Simulation summary

DFT (r2SCAN) run on K₁₅Sc₇Ir₈O₃₀ (Cm), (001) facet (remark: perhaps lowered by a distortion) finished: surface energy per unit area = 1.19 J m-2
r2SCAN+U+rVV10 run on BaCu3O4 (Cmmm), (001) surface finished: surface energy per unit area = 0.73 J m-2
DFT (r2SCAN) run on Sr2PtO4 (Pbca), (001) surface finished: surface energy per unit area = 0.67 J m-2
r2SCAN+rVV10 run on AgAu2TaSe4 (P-42m), (101) surface (remark: perhaps lowered by a distortion) finished: surface energy per unit area = 0.45 J m-2
DFT (r2SCAN) run on Cd₃Sn (Pmmn), (201) facet finished: surface energy per unit area = 0.38 J m-2
DFT (r2SCAN) run on CuAlSi2N4 (I-4), (102) surface (remark: may be polar) finished: surface energy per unit area = 2.47 J m-2
DFT (r2SCAN) run on HfPd2 (I4/mmm), (103) surface finished: surface energy per unit area = 1.90 J m-2
r2SCAN+U run on Ca₄V₂O₉ (P2₁/c), (100) facet finished: surface energy per unit area = 0.49 J m-2